Computed values

LDA run on monoclinic F3P3PtTa2 (space group Cm, No. 8) finished: V/N = 15.0 Å3/atom
r²SCAN run on monoclinic AlB5N4Sb2 (space group Cm, No. 8) finished: V/N = 14.0 Å3/atom
GGA-PBE run on RbAlSiO4 (space group P63), +1.5% uniaxial strain along [11-20] finished: V/N = 15.8 Å3/atom
PET-OMat-S (machine-learned potential) run on orthorhombic FeRu (space group Cmmm, No. 65), at 16 GPa finished: V/N = 12.2 Å3/atom
LDA run on trigonal HfS4Sn (space group P-3m1, No. 164) finished: V/N = 21.2 Å3/atom
GGA-PBE run on rhombohedral Al2BiO6Sc (space group R3, No. 146), +1.6% uniaxial strain along [0001] finished: V/N = 10.9 Å3/atom
r²SCAN+D3(BJ) run on monoclinic AlGa2In3Sb6 (space group C2, No. 5) finished: V/N = 31.5 Å3/atom
MACE-MPA-0 (machine-learned potential) run on orthorhombic Mg2PbSeTe2 (space group Imm2, No. 44) finished: V/N = 36.5 Å3/atom